SnSi5N8 [Pm], neutral N vacancy (site 4 of 8), 28-atom cell
functional: PBEsol
remark: doubtful
M_tot per cell: 0.498 Bohr magnetons
largest on-site spin moment: 0.061 Bohr magnetons